Simulation summary

Q: What does HSE06@PBE give for the (0001) face of α-quartz silica (t_film = 5.5 Å)?
A: The CBM depth below vacuum is 4.21 eV.
Measurements on SiO2 (phase not stated) find an electron affinity of 0.9 eV.

Task: estimate the GGA-PBEsol result for the (0001) face of beta-tin nitride (t_film = 6.9 Å).
Answer: CBM depth below vacuum 5.06 eV